Computed values

When a sheet of AlSe (biaxial strain ε_∥ = +1%) is calculated with rev-vdW-DF2, the EA is 4.05 eV. When a sheet of Bi2BrClO2 is calculated with PBEsol (remark: doubtful), the EA is 4.77 eV. When a sheet of InSe is calculated with revTPSS, the EA is 4.26 eV. We ran HSEsol on a sheet of BiSbTe3 (uniaxial ε = +2% along the shortest lattice translation) and found that its EA is 4.47 eV. When a sheet of MoS4Sn (biaxial strain ε_∥ = +1.6%) is calculated with optPBE-vdW, the EA is 6.01 eV. When a sheet of S2Sn (biaxial strain ε_∥ = +1%) is calculated with LDA, the EA is 5.47 eV. When a sheet of GaIn3Te4 (uniaxially strained by +1.5% along a shortest lattice vector, transverse dimensions unchanged) is calculated with rSCAN, the EA is 4.18 eV. When a sheet of GeSb4Se8Sn is calculated with PBEsol (remark: doubtful), the EA is 5.50 eV. We ran PBEsol on a sheet of B2NSb (biaxial strain ε_∥ = +2.25%) and found that its EA is 4.42 eV. We ran LDA on a sheet of BiSb3SeTe5 (uniaxially strained in-plane by +4%, normal to a shortest lattice vector) (remark: doubtful) and found that its EA is 4.84 eV. When a sheet of CdI2 is calculated with BLYP, the EA is 4.04 eV. When a sheet of SnGeO4 is calculated with PBEsol+D3, the EA is 5.46 eV.